Relaxed structures from a DFT study of Pt on Co's site at the basal ⟨a⟩ edge dislocation in Co (P63/mmc)

They can include metastable forms and reference structures, such as a clean host or a free molecule. Learned potentials proposed many of the starting structures, and made any amorphous part.

The defect in the dipole's cell (Co743Pt, net moment 1233.8 μB), relaxed in RPBE with the first 500 atoms held:
744
Lattice="39.1538 0 0 0.0682 24.4975 2.1788 0 0 8.7151" pbc="T T T"
Co 9.427 5.296 0.511
Co 12.111 5.293 0.528
Co 4.012 5.225 0.642
Co 6.728 5.303 0.561
Co 14.832 5.261 0.603
Co 19.924 0.987 0.742
Co 38.115 0.956 0.746
Co 1.569 1.085 0.725
Co 17.309 1.12 0.718
Co 4.181 1.202 0.7
Co 14.694 1.227 0.691
Co 6.795 1.272 0.68
Co 9.428 1.291 0.673
Co 12.07 1.279 0.676
Co 25.227 4.828 0.71
Co 27.77 4.785 0.712
Co 30.311 4.782 0.713
Co 32.853 4.818 0.712
Co 22.678 4.904 0.705
Co 35.397 4.888 0.71
Co 20.113 5.01 0.694
Co 37.952 4.985 0.704
Co 1.378 5.101 0.686
Co 17.511 5.135 0.667
Co 27.724 0.73 0.791
Co 30.327 0.726 0.792
Co 25.126 0.775 0.777
Co 32.924 0.762 0.779
Co 35.516 0.841 0.763
Co 22.529 0.862 0.76
Co 5.88 9.446 0.857
Co 10.704 9.447 0.927
Co 8.297 9.457 0.914
Co 13.114 9.45 0.887
Co 8.098 3.301 1.234
Co 10.758 3.294 1.22
Co 2.815 3.167 1.345
Co 16.056 3.208 1.316
Co 5.452 3.277 1.287
Co 13.414 3.287 1.257
Co 29.032 2.748 1.447
Co 23.881 2.838 1.432
Co 26.457 2.773 1.443
Co 31.605 2.765 1.446
Co 34.178 2.823 1.438
Co 21.295 2.939 1.408
Co 36.756 2.914 1.421
Co 0.197 3.033 1.391
Co 18.688 3.068 1.37
Co 31.555 6.834 1.409
Co 34.058 6.886 1.416
Co 36.555 6.968 1.428
Co 39.034 7.077 1.449
Co 36.426 11.074 1.426
Co 36.335 15.195 1.408
Co 19.091 7.109 1.463
Co 2.326 7.209 1.496
Co 16.668 7.256 1.538
Co 38.873 11.199 1.466
Co 2.159 11.333 1.507
Co 38.774 15.333 1.453
Co 2.073 15.455 1.482
Co 4.541 15.55 1.504
Co 7.018 15.61 1.521
Co 9.498 15.634 1.53
Co 11.977 15.621 1.527
Co 14.454 15.571 1.511
Co 4.726 7.351 1.606
Co 4.603 11.448 1.552
Co 7.053 11.51 1.598
Co 9.497 11.519 1.625
Co 11.937 11.513 1.614
Co 14.385 11.471 1.573
Co 7.105 7.394 1.748
Co 14.284 7.38 1.679
Co 9.499 7.357 1.81
Co 11.901 7.366 1.789
Co 8.084 5.301 2.708
Co 10.768 5.293 2.689
Co 13.466 5.29 2.739
Co 2.685 5.163 2.847
Co 16.184 5.202 2.819
Co 5.364 5.279 2.782
Co 34.017 8.931 2.846
Co 36.408 13.135 2.837
Co 36.248 17.255 2.838
Co 23.828 0.813 2.948
Co 21.228 0.921 2.93
Co 36.815 0.895 2.934
Co 0.264 1.021 2.915
Co 2.875 1.147 2.892
Co 18.617 1.054 2.909
Co 5.487 1.244 2.867
Co 16.001 1.18 2.883
Co 8.109 1.286 2.854
Co 10.75 1.288 2.852
Co 13.384 1.26 2.861
Co 26.499 4.802 2.89
Co 29.041 4.779 2.891
Co 31.582 4.795 2.891
Co 34.124 4.849 2.89
Co 23.953 4.862 2.887
Co 36.673 4.933 2.886
Co 0.084 5.042 2.875
Co 21.398 4.954 2.88
Co 18.818 5.07 2.862
Co 36.488 9.019 2.867
Co 38.945 9.135 2.894
Co 2.234 9.27 2.934
Co 38.848 13.268 2.879
Co 2.138 13.397 2.919
Co 38.682 17.392 2.898
Co 2 17.507 2.923
Co 4.494 17.596 2.936
Co 14.507 17.618 2.94
Co 6.996 17.656 2.944
Co 9.501 17.681 2.947
Co 12.005 17.668 2.946
Co 1.774 21.559 2.94
Co 17.234 21.588 2.938
Co 4.356 21.657 2.92
Co 6.929 21.723 2.91
Co 12.077 21.736 2.91
Co 14.652 21.68 2.919
Co 9.502 21.751 2.907
Co 26.424 0.747 2.964
Co 29.026 0.724 2.973
Co 31.626 0.739 2.966
Co 34.22 0.796 2.95
Co 16.754 9.315 2.956
Co 4.665 9.403 2.997
Co 14.325 9.43 3.032
Co 4.591 13.5 2.958
Co 14.402 13.522 2.971
Co 7.047 13.562 2.987
Co 9.499 13.581 2.998
Co 11.949 13.57 2.994
Co 35.703 21.3 3.024
Co 38.328 21.434 2.974
Co 9.501 9.449 3.107
Co 7.091 9.462 3.068
Co 11.908 9.45 3.091
Co 6.774 3.299 3.437
Co 9.428 3.297 3.399
Co 12.088 3.293 3.412
Co 1.503 3.099 3.549
Co 17.375 3.14 3.523
Co 4.133 3.23 3.496
Co 14.736 3.26 3.465
Co 25.169 2.801 3.617
Co 27.744 2.755 3.625
Co 30.319 2.752 3.626
Co 32.892 2.789 3.622
Co 22.59 2.884 3.6
Co 35.466 2.864 3.609
Co 19.995 3.001 3.57
Co 38.051 2.971 3.586
Co 32.807 6.855 3.591
Co 35.308 6.923 3.6
Co 37.798 7.02 3.615
Co 1.109 7.141 3.646
Co 35.2 11.022 3.585
Co 37.65 11.134 3.625
Co 37.553 15.265 3.612
Co 0.845 15.397 3.647
Co 3.142 19.59 3.646
Co 15.861 19.616 3.647
Co 5.689 19.667 3.643
Co 8.231 19.712 3.642
Co 10.772 19.718 3.642
Co 13.314 19.685 3.644
Co 36.955 23.383 3.635
Co 0.411 23.512 3.613
Co 18.601 23.545 3.607
Co 3.012 23.633 3.595
Co 5.606 23.722 3.579
Co 13.402 23.739 3.573
Co 15.998 23.662 3.589
Co 8.2 23.768 3.565
Co 10.802 23.773 3.561
Co 17.873 7.18 3.671
Co 3.531 7.281 3.721
Co 0.939 11.266 3.665
Co 3.38 11.396 3.708
Co 15.61 11.429 3.727
Co 3.305 15.506 3.672
Co 5.779 15.585 3.692
Co 8.258 15.627 3.706
Co 10.738 15.632 3.709
Co 13.216 15.601 3.699
Co 37.147 19.369 3.677
Co 0.583 19.487 3.654
Co 31.726 23.219 3.678
Co 34.343 23.275 3.661
Co 15.473 7.331 3.782
Co 5.828 11.487 3.755
Co 8.277 11.519 3.794
Co 10.717 11.517 3.803
Co 13.16 11.499 3.775
Co 5.916 7.396 3.861
Co 13.095 7.382 3.925
Co 8.299 7.373 3.97
Co 10.701 7.354 3.988
Co 6.728 5.302 4.919
Co 9.427 5.296 4.868
Co 12.111 5.294 4.886
Co 14.694 1.227 5.049
Co 6.795 1.272 5.037
Co 9.428 1.291 5.031
Co 12.07 1.279 5.034
Co 1.378 5.101 5.043
Co 17.511 5.135 5.024
Co 4.011 5.226 4.999
Co 14.831 5.261 4.96
Co 35.254 8.971 5.035
Co 37.628 13.2 5.037
Co 27.724 0.73 5.149
Co 25.126 0.775 5.135
Co 32.924 0.762 5.137
Co 35.516 0.841 5.121
Co 22.529 0.862 5.118
Co 19.924 0.987 5.099
Co 38.115 0.956 5.104
Co 1.569 1.085 5.083
Co 17.309 1.12 5.075
Co 4.181 1.202 5.058
Co 25.227 4.828 5.067
Co 27.77 4.785 5.07
Co 30.311 4.782 5.07
Co 32.853 4.818 5.07
Co 22.678 4.904 5.063
Co 35.397 4.888 5.068
Co 20.113 5.01 5.052
Co 37.952 4.985 5.061
Co 37.719 9.074 5.058
Co 1.014 9.201 5.09
Co 3.45 9.34 5.14
Co 0.915 13.334 5.078
Co 3.363 13.453 5.117
Co 37.459 17.326 5.054
Co 0.76 17.452 5.092
Co 3.245 17.555 5.109
Co 5.744 17.63 5.119
Co 13.257 17.647 5.123
Co 8.248 17.673 5.125
Co 10.753 17.679 5.126
Co 0.477 21.499 5.134
Co 3.067 21.612 5.108
Co 15.941 21.639 5.106
Co 5.642 21.695 5.093
Co 8.215 21.742 5.087
Co 10.789 21.749 5.087
Co 13.364 21.713 5.092
Co 30.327 0.726 5.15
Co 5.88 9.446 5.214
Co 15.539 9.382 5.171
Co 13.114 9.45 5.245
Co 5.819 13.536 5.153
Co 8.274 13.576 5.174
Co 10.724 13.579 5.176
Co 13.175 13.552 5.164
Co 34.384 21.243 5.232
Co 37.018 21.367 5.176
Co 10.704 9.447 5.285
Co 8.297 9.457 5.272
Co 5.452 3.278 5.645
Co 8.099 3.301 5.591
Co 10.759 3.294 5.577
Co 13.414 3.287 5.615
Co 0.197 3.033 5.748
Co 18.688 3.068 5.727
Co 2.815 3.167 5.703
Co 16.056 3.208 5.674
Co 6.902 23.75 5.75
Co 9.5 23.775 5.739
Co 12.103 23.761 5.744
Co 29.031 2.748 5.805
Co 23.881 2.838 5.789
Co 26.457 2.773 5.801
Co 31.605 2.765 5.803
Co 34.178 2.823 5.795
Co 21.295 2.939 5.766
Co 36.756 2.914 5.778
Co 31.555 6.834 5.767
Co 34.058 6.886 5.774
Co 36.555 6.968 5.786
Co 19.091 7.109 5.82
Co 39.034 7.077 5.806
Co 36.426 11.074 5.784
Co 38.873 11.199 5.823
Co 36.335 15.195 5.766
Co 38.774 15.333 5.81
Co 2.073 15.455 5.839
Co 38.447 19.429 5.842
Co 1.865 19.542 5.828
Co 4.416 19.633 5.823
Co 6.96 19.694 5.821
Co 9.501 19.72 5.82
Co 12.043 19.706 5.822
Co 14.587 19.655 5.824
Co 33.036 23.24 5.85
Co 35.649 23.324 5.827
Co 38.261 23.447 5.803
Co 19.906 23.478 5.797
Co 1.712 23.575 5.783
Co 17.298 23.608 5.777
Co 4.309 23.683 5.766
Co 14.7 23.706 5.76
Co 2.326 7.209 5.854
Co 16.668 7.256 5.895
Co 2.159 11.333 5.865
Co 4.603 11.448 5.91
Co 14.385 11.471 5.93
Co 4.541 15.55 5.861
Co 7.018 15.61 5.879
Co 9.498 15.634 5.888
Co 11.977 15.621 5.884
Co 14.454 15.571 5.869
Co 35.831 19.305 5.878
Co 4.726 7.352 5.964
Co 14.284 7.38 6.036
Co 7.053 11.51 5.956
Co 9.497 11.519 5.982
Co 11.937 11.513 5.972
Co 7.105 7.393 6.106
Co 11.901 7.366 6.147
Co 9.498 7.357 6.167
Co 10.768 5.293 7.047
Co 5.364 5.28 7.14
Co 8.084 5.301 7.065
Co 13.467 5.29 7.097
Co 2.875 1.147 7.249
Co 5.487 1.244 7.225
Co 16.001 1.18 7.24
Co 8.109 1.286 7.211
Co 10.75 1.288 7.21
Co 13.385 1.26 7.218
Co 26.499 4.802 7.247
Co 29.041 4.779 7.249
Co 31.582 4.795 7.249
Co 34.124 4.849 7.248
Co 23.953 4.862 7.244
Co 36.673 4.933 7.244
Co 0.084 5.042 7.233
Co 21.398 4.954 7.237
Co 18.818 5.07 7.22
Co 2.685 5.163 7.205
Co 16.184 5.202 7.176
Co 34.017 8.931 7.204
Co 36.488 9.019 7.225
Co 36.408 13.135 7.194
Co 38.848 13.268 7.237
Co 36.248 17.255 7.195
Co 26.424 0.747 7.322
Co 29.026 0.724 7.33
Co 31.626 0.739 7.323
Co 23.828 0.813 7.305
Co 34.22 0.796 7.308
Co 21.228 0.921 7.288
Co 36.815 0.895 7.292
Co 0.264 1.021 7.273
Co 18.617 1.054 7.266
Co 38.945 9.135 7.252
Co 2.234 9.27 7.291
Co 16.754 9.314 7.314
Co 2.138 13.397 7.276
Co 4.591 13.5 7.315
Co 14.402 13.522 7.328
Co 7.047 13.562 7.345
Co 38.682 17.392 7.256
Co 2 17.507 7.28
Co 4.494 17.596 7.293
Co 14.507 17.618 7.297
Co 6.996 17.656 7.302
Co 9.501 17.681 7.305
Co 12.005 17.668 7.304
Co 38.328 21.434 7.332
Co 1.774 21.558 7.298
Co 17.234 21.588 7.296
Co 4.356 21.658 7.278
Co 6.929 21.723 7.268
Co 12.077 21.736 7.267
Co 14.652 21.68 7.276
Co 9.502 21.751 7.265
Co 4.665 9.403 7.354
Co 14.325 9.43 7.389
Co 7.091 9.461 7.426
Co 11.908 9.45 7.449
Co 9.499 13.581 7.356
Co 11.949 13.57 7.351
Co 35.703 21.3 7.382
Co 9.501 9.449 7.464
Co 6.773 3.299 7.794
Co 9.428 3.296 7.756
Co 12.088 3.293 7.769
Co 14.736 3.26 7.823
Co 19.995 3.001 7.927
Co 38.051 2.971 7.944
Co 1.503 3.099 7.906
Co 17.375 3.14 7.881
Co 4.133 3.23 7.853
Co 32.807 6.855 7.948
Co 35.2 11.022 7.943
Co 5.605 23.722 7.937
Co 13.402 23.739 7.93
Co 15.998 23.662 7.947
Co 8.2 23.768 7.922
Co 10.802 23.773 7.919
Co 25.169 2.801 7.975
Co 27.744 2.755 7.982
Co 30.319 2.752 7.983
Co 32.892 2.789 7.979
Co 22.59 2.884 7.958
Co 35.466 2.864 7.967
Co 35.308 6.923 7.958
Co 37.798 7.02 7.973
Co 1.109 7.141 8.003
Co 17.873 7.18 8.028
Co 37.65 11.134 7.982
Co 0.939 11.266 8.022
Co 37.553 15.265 7.969
Co 0.845 15.397 8.005
Co 3.305 15.506 8.03
Co 5.779 15.585 8.049
Co 37.147 19.368 8.035
Co 0.583 19.487 8.012
Co 3.142 19.59 8.003
Co 15.861 19.616 8.005
Co 5.689 19.667 8
Co 8.231 19.712 7.999
Co 10.772 19.718 8
Co 13.314 19.685 8.001
Co 31.726 23.219 8.035
Co 34.343 23.275 8.018
Co 36.955 23.383 7.993
Co 0.411 23.512 7.971
Co 18.601 23.545 7.965
Co 3.012 23.633 7.953
Co 3.531 7.281 8.078
Co 15.473 7.33 8.139
Co 3.38 11.396 8.066
Co 15.61 11.429 8.085
Co 5.828 11.487 8.112
Co 13.16 11.5 8.132
Co 8.258 15.627 8.063
Co 10.738 15.632 8.067
Co 13.216 15.601 8.056
Co 5.916 7.397 8.218
Co 8.276 11.519 8.152
Co 10.717 11.517 8.16
Co 8.298 7.372 8.327
Co 10.701 7.354 8.346
Co 13.095 7.382 8.282
Co 35.254 8.971 9.392
Co 37.719 9.074 9.416
Co 1.014 9.201 9.448
Co 37.628 13.2 9.395
Co 0.915 13.334 9.435
Co 37.459 17.326 9.411
Co 0.76 17.452 9.449
Co 5.642 21.695 9.45
Co 8.215 21.742 9.444
Co 10.789 21.749 9.444
Co 13.364 21.713 9.449
Co 3.45 9.34 9.498
Co 15.539 9.382 9.529
Co 3.363 13.453 9.475
Co 5.819 13.536 9.511
Co 8.274 13.576 9.531
Co 10.724 13.579 9.534
Co 13.175 13.551 9.521
Co 3.245 17.555 9.466
Co 5.744 17.63 9.477
Co 13.257 17.647 9.48
Co 8.248 17.673 9.482
Co 10.753 17.679 9.484
Co 37.018 21.367 9.533
Co 0.477 21.499 9.492
Co 3.066 21.612 9.465
Co 15.941 21.639 9.463
Co 34.384 21.243 9.589
Co 1.712 23.575 10.14
Co 17.298 23.608 10.134
Co 4.309 23.683 10.124
Co 6.902 23.75 10.108
Co 14.7 23.706 10.117
Co 9.5 23.776 10.097
Co 12.103 23.761 10.102
Co 35.831 19.305 10.236
Co 38.447 19.429 10.2
Co 1.865 19.542 10.185
Co 4.416 19.632 10.18
Co 6.96 19.694 10.178
Co 9.501 19.72 10.178
Co 12.043 19.706 10.179
Co 14.587 19.655 10.181
Co 33.036 23.24 10.207
Co 35.649 23.324 10.184
Co 38.261 23.447 10.16
Co 19.906 23.478 10.154
Co 26.546 6.838 1.409
Co 29.051 6.816 1.407
Co 24.045 6.896 1.416
Co 21.555 6.987 1.431
Co 26.616 10.929 1.359
Co 29.068 10.912 1.356
Co 31.519 10.927 1.363
Co 24.161 10.989 1.387
Co 33.973 10.979 1.388
Co 21.709 11.091 1.432
Co 21.793 15.217 1.405
Co 19.267 11.229 1.477
Co 16.83 11.37 1.524
Co 19.363 15.363 1.455
Co 16.916 15.484 1.487
Co 29.089 17.15 2.54
Co 31.485 17.118 2.578
Co 26.694 17.176 2.573
Co 26.654 12.947 2.739
Co 29.087 12.971 2.728
Co 31.523 12.979 2.745
Co 33.862 17.12 2.707
Co 24.267 17.194 2.695
Co 24.103 8.94 2.847
Co 26.582 8.881 2.83
Co 29.061 8.861 2.823
Co 31.54 8.878 2.83
Co 24.154 13.002 2.782
Co 33.968 13.028 2.789
Co 21.721 13.151 2.839
Co 21.886 17.281 2.838
Co 21.636 9.036 2.87
Co 19.187 9.166 2.904
Co 19.287 13.296 2.883
Co 16.849 13.428 2.929
Co 19.46 17.423 2.898
Co 16.994 17.535 2.925
Co 22.458 21.328 3.025
Co 19.833 21.465 2.974
Co 25.1 21.234 3.087
Co 27.76 21.215 3.13
Co 30.415 21.201 3.129
Co 33.064 21.208 3.082
Co 27.948 15.047 3.421
Co 30.31 15.046 3.431
Co 27.846 10.918 3.539
Co 30.295 10.915 3.537
Co 32.708 15.042 3.48
Pt 25.458 15.069 3.484
Co 27.799 6.822 3.587
Co 30.303 6.819 3.587
Co 22.798 6.938 3.602
Co 25.295 6.865 3.591
Co 20.318 7.044 3.623
Co 25.389 10.943 3.556
Co 32.746 10.947 3.553
Co 22.93 11.034 3.593
Co 20.485 11.158 3.634
Co 35.126 15.126 3.555
Co 22.955 15.151 3.554
Co 20.565 15.292 3.615
Co 21.212 23.412 3.631
Co 18.048 11.302 3.68
Co 18.136 15.428 3.653
Co 15.685 15.532 3.679
Co 34.491 19.245 3.731
Co 23.666 19.279 3.747
Co 21.008 19.399 3.681
Co 18.419 19.519 3.657
Co 26.45 23.232 3.676
Co 29.091 23.212 3.683
Co 23.827 23.299 3.657
Co 26.396 19.237 3.812
Co 29.079 19.205 3.847
Co 31.768 19.196 3.811
Co 27.878 17.134 4.732
Co 30.282 17.135 4.728
Co 32.671 17.101 4.812
Co 27.86 12.981 4.919
Co 30.297 12.977 4.911
Co 32.742 12.997 4.945
Co 25.486 17.203 4.857
Co 25.342 8.907 5.02
Co 27.82 8.866 5.005
Co 30.299 8.866 5.004
Co 32.779 8.9 5.016
Co 22.869 8.982 5.038
Co 25.404 12.972 4.977
Co 22.948 13.093 5.001
Co 35.189 13.075 4.992
Co 20.509 13.225 5.04
Co 23.097 17.202 4.965
Co 35.05 17.182 4.959
Co 20.411 9.099 5.065
Co 17.969 9.239 5.106
Co 18.071 13.366 5.086
Co 15.626 13.48 5.13
Co 20.685 17.353 5.052
Co 18.233 17.482 5.093
Co 15.752 17.581 5.112
Co 18.531 21.53 5.133
Co 23.776 21.277 5.235
Co 21.143 21.396 5.177
Co 26.427 21.218 5.296
Co 29.084 21.204 5.316
Co 31.742 21.198 5.288
Co 31.494 15.038 5.629
Co 29.091 15.05 5.606
Co 26.619 10.932 5.726
Co 29.068 10.916 5.714
Co 31.519 10.928 5.721
Co 33.973 10.979 5.746
Co 26.688 15.046 5.687
Co 24.222 15.094 5.739
Co 33.91 15.071 5.695
Co 26.547 6.838 5.767
Co 29.051 6.816 5.765
Co 24.045 6.896 5.774
Co 21.555 6.987 5.789
Co 24.157 10.989 5.753
Co 21.708 11.095 5.79
Co 19.267 11.231 5.835
Co 21.795 15.219 5.765
Co 19.364 15.363 5.815
Co 16.916 15.484 5.846
Co 19.709 19.459 5.845
Co 17.138 19.571 5.83
Co 25.137 23.259 5.848
Co 22.518 23.352 5.823
Co 16.83 11.37 5.882
Co 22.325 19.332 5.881
Co 27.77 23.217 5.859
Co 30.41 23.21 5.859
Co 27.735 19.203 6.016
Co 30.42 19.2 6.014
Co 33.13 19.204 5.951
Co 25.013 19.258 5.972
Co 29.081 17.145 6.899
Co 31.48 17.118 6.935
Co 26.681 17.127 6.959
Co 26.634 12.988 7.117
Co 29.077 12.979 7.087
Co 31.518 12.981 7.103
Co 33.966 13.029 7.147
Co 33.859 17.12 7.065
Co 24.292 17.15 7.079
Co 24.104 8.94 7.207
Co 26.581 8.882 7.191
Co 29.06 8.863 7.181
Co 31.539 8.879 7.187
Co 21.638 9.038 7.228
Co 24.176 13.042 7.159
Co 21.729 13.156 7.196
Co 19.291 13.298 7.242
Co 21.897 17.28 7.19
Co 19.188 9.167 7.262
Co 16.85 13.428 7.287
Co 19.465 17.422 7.256
Co 16.996 17.535 7.283
Co 19.834 21.464 7.332
Co 33.065 21.208 7.44
Co 22.46 21.326 7.383
Co 25.103 21.237 7.453
Co 27.756 21.207 7.488
Co 30.416 21.201 7.485
Co 30.29 15.046 7.787
Co 32.699 15.042 7.836
Co 25.456 15.058 7.845
Co 27.889 15.051 7.797
Co 27.799 6.822 7.943
Co 30.303 6.82 7.944
Co 25.295 6.862 7.948
Co 27.843 10.919 7.895
Co 30.292 10.918 7.894
Co 32.745 10.948 7.91
Co 22.933 11.037 7.947
Co 25.388 10.956 7.912
Co 23.012 15.149 7.904
Co 35.123 15.126 7.912
Co 22.798 6.938 7.959
Co 20.318 7.044 7.98
Co 20.488 11.16 7.991
Co 18.049 11.302 8.037
Co 20.585 15.292 7.97
Co 18.144 15.427 8.01
Co 15.687 15.532 8.037
Co 21.012 19.396 8.039
Co 18.42 19.518 8.014
Co 26.453 23.232 8.033
Co 29.09 23.21 8.039
Co 23.826 23.298 8.015
Co 21.212 23.411 7.989
Co 34.491 19.244 8.089
Co 23.664 19.273 8.098
Co 26.394 19.213 8.176
Co 29.084 19.208 8.2
Co 31.77 19.196 8.167
Co 27.883 17.149 9.092
Co 30.287 17.138 9.085
Co 25.486 17.122 9.176
Co 32.673 17.101 9.169
Co 25.407 13.008 9.304
Co 27.861 12.978 9.271
Co 30.299 12.976 9.269
Co 32.743 12.997 9.301
Co 22.948 13.09 9.349
Co 35.189 13.075 9.349
Co 23.092 17.204 9.31
Co 35.051 17.182 9.317
Co 25.342 8.904 9.375
Co 27.822 8.866 9.362
Co 30.3 8.866 9.361
Co 32.779 8.9 9.373
Co 22.868 8.983 9.395
Co 20.41 9.099 9.422
Co 20.509 13.225 9.397
Co 18.071 13.366 9.442
Co 20.684 17.354 9.409
Co 18.233 17.482 9.45
Co 17.969 9.239 9.463
Co 15.626 13.48 9.488
Co 15.752 17.581 9.469
Co 21.145 21.393 9.534
Co 18.531 21.53 9.49
Co 31.743 21.199 9.645
Co 23.778 21.269 9.595
Co 26.429 21.218 9.65
Co 29.09 21.211 9.67
Co 31.496 15.038 9.985
Co 24.21 15.096 10.006
Co 26.697 15.055 9.953
Co 29.097 15.052 9.957
Co 33.911 15.071 10.052
Co 22.332 19.33 10.245
Co 19.711 19.46 10.202
Co 17.138 19.571 10.187
Co 27.77 23.218 10.216
Co 30.412 23.211 10.218
Co 22.52 23.349 10.18
Co 25.137 23.258 10.203
Co 25.039 19.238 10.309
Co 33.129 19.204 10.31
Co 27.751 19.223 10.368
Co 30.424 19.203 10.372
